DFT results

[RPBE on r2SCAN geometries] tetragonal Ti2N in P4_2/mnm, No. 136, dissolved Nb, rich limits from the elemental reference phases or the onset of spontaneous vacancy formation, neglecting secondary compound phases (remark: the same calculation in r2SCAN missed its lab check): activation energy for Ti-vacancy-mediated diffusion at equilibrium under Ti-rich conditions, referenced to the most stable site = 6.03 eV, activation energy for Ti-vacancy-mediated diffusion at equilibrium under N-rich conditions, referenced to the most stable site = 4.26 eV